crystal	case	functional	remark	Gibbs free energy of TS3 (Si-N bond cleavage) relative to the separated reactants at 25 °C [kJ/mol]	relative free energy of the product complex (PC) at 25 °C, with the sum of the isolated reactants set to zero [kJ/mol]
the aqueous cleavage of the Si-N bond of Si(NHSiH3)2(OH)-NHSiH3 (a cluster model of silicon nitride) by H2SO4	3 further explicit waters, etchant at 1 mol/L, its parts already together, associative path	LC-ωPBE-D3(BJ)/SMD//B3LYP-D4	this method missed its lab check	9.4	-41.1